Computed values

We ran phonons alone in r2SCAN, at 300 K on titanium aluminum carbide (Ti2AlC) (space group R-3m) and found that its conduction-electron mean free path at 300 K calculated with r2SCAN plus any correction for spin-orbit interaction is 12.9 nm and its resistivity due to phonon scattering at 300 K, calculated with the r2SCAN functional and any correction for spin-orbit interaction is 14.45 micro-ohm cm.
We ran the Boltzmann equation for a metal (on r2SCAN's electron-phonon coupling, with PBEsol's spin-orbit correction) on Ag2CuSbTe4 (space group I-42m) and found that its conduction-electron mean free path at 300 K calculated with r2SCAN plus any correction for spin-orbit interaction is 5.6 nm, its resistivity due to phonon scattering at 300 K, calculated with the r2SCAN functional and any correction for spin-orbit interaction is 135.68 micro-ohm cm, its ρ(300 K) for 8 nm × 8 nm wire (r2SCAN, SOC-corrected where applicable) is 178.6 micro-ohm cm, its r2SCAN Drude scattering time τ of electrons at 300 K, including any SOC correction is 15.6 fs, its ratio of the largest to the smallest principal resistivity is 1.70 and its phonon-limited resistivity along the most conductive direction at 300 K is 117.00 micro-ohm cm.
We ran phonons alone in r2SCAN, at 300 K on intermetallic CoCuAl3 (space group P-3m1) and found that its conduction-electron mean free path at 300 K calculated with r2SCAN plus any correction for spin-orbit interaction is 22.9 nm and its phonon-limited electrical resistivity at 300 K is 7.87 micro-ohm cm.
When Zr4BN (space group Imma) is calculated with phonons alone in r2SCAN, at 300 K, the conduction-electron mean free path at 300 K calculated with r2SCAN plus any correction for spin-orbit interaction is 9.1 nm and the phonon-limited electrical resistivity at 300 K is 32.41 micro-ohm cm.
We ran the Boltzmann equation for a metal (on r2SCAN's electron-phonon coupling, with PBEsol's spin-orbit correction) on Sc5SiTe5 (space group C2/m) and found that its conduction-electron mean free path at 300 K calculated with r2SCAN plus any correction for spin-orbit interaction is 10.0 nm, its resistivity due to phonon scattering at 300 K, calculated with the r2SCAN functional and any correction for spin-orbit interaction is 38.49 micro-ohm cm, its ρ(300 K) for 8 nm × 8 nm wire (r2SCAN, SOC-corrected where applicable) is 55.7 micro-ohm cm, its Drude relaxation time at 300 K is 20.3 fs, its r2SCAN electrical resistivity anisotropy ratio (max/min, including any SOC correction) is 1.24 and its r2SCAN electron-phonon resistivity at 300 K in the lowest-resistivity direction, including any SOC correction is 34.52 micro-ohm cm.
When β-V2N (space group P-31m) is calculated with phonons alone in r2SCAN, at 300 K, the conduction-electron mean free path at 300 K calculated with r2SCAN plus any correction for spin-orbit interaction is 3.7 nm and the resistivity due to phonon scattering at 300 K, calculated with the r2SCAN functional and any correction for spin-orbit interaction is 37.14 micro-ohm cm.
When yttrium gallium nitride (Y4Ga2N) (space group I4/mmm) is calculated with phonons alone in r2SCAN, at 300 K, the conduction-electron mean free path at 300 K calculated with r2SCAN plus any correction for spin-orbit interaction is 4.8 nm and the resistivity due to phonon scattering at 300 K, calculated with the r2SCAN functional and any correction for spin-orbit interaction is 77.48 micro-ohm cm.
When calcium magnesium oxide (Ca6Mg2O) (space group Fm-3m) is calculated with phonons alone in r2SCAN, at 300 K, the conduction-electron mean free path at 300 K calculated with r2SCAN plus any correction for spin-orbit interaction is 6.0 nm and the phonon-limited electrical resistivity at 300 K is 34.81 micro-ohm cm.
We ran phonons alone in r2SCAN, at 300 K on intermetallic Sc2GaAl5 (space group I4mm) and found that its conduction-electron mean free path at 300 K calculated with r2SCAN plus any correction for spin-orbit interaction is 10.2 nm and its resistivity due to phonon scattering at 300 K, calculated with the r2SCAN functional and any correction for spin-orbit interaction is 13.93 micro-ohm cm.
We ran the Boltzmann equation for a metal (on r2SCAN's electron-phonon coupling, with PBEsol's spin-orbit correction) on hafnium niobium carbide (Hf2Nb2C3) (space group C2/m) and found that its conduction-electron mean free path at 300 K calculated with r2SCAN plus any correction for spin-orbit interaction is 8.9 nm, its phonon-limited electrical resistivity at 300 K is 22.05 micro-ohm cm, its ρ(300 K) for 8 nm × 8 nm wire (r2SCAN, SOC-corrected where applicable) is 31.2 micro-ohm cm, its r2SCAN Drude scattering time τ of electrons at 300 K, including any SOC correction is 16.1 fs, its r2SCAN electrical resistivity anisotropy ratio (max/min, including any SOC correction) is 2.11 and its r2SCAN electron-phonon resistivity at 300 K in the lowest-resistivity direction, including any SOC correction is 15.33 micro-ohm cm.
When Y3Cu2Al7 (space group R-3m) is calculated with phonons alone in r2SCAN, at 300 K, the conduction-electron mean free path at 300 K calculated with r2SCAN plus any correction for spin-orbit interaction is 9.3 nm and the phonon-limited electrical resistivity at 300 K is 21.82 micro-ohm cm.
We ran the Boltzmann equation for a metal (on r2SCAN's electron-phonon coupling, with PBEsol's spin-orbit correction) on β-tin (space group I41/amd) and found that its conduction-electron mean free path at 300 K calculated with r2SCAN plus any correction for spin-orbit interaction is 8.6 nm, its resistivity due to phonon scattering at 300 K, calculated with the r2SCAN functional and any correction for spin-orbit interaction is 11.26 micro-ohm cm, its ρ(300 K) for 8 nm × 8 nm wire (r2SCAN, SOC-corrected where applicable) is 13.9 micro-ohm cm, its Drude relaxation time at 300 K is 5.5 fs, its r2SCAN electrical resistivity anisotropy ratio (max/min, including any SOC correction) is 1.68 and its r2SCAN electron-phonon resistivity at 300 K in the lowest-resistivity direction, including any SOC correction is 9.74 micro-ohm cm.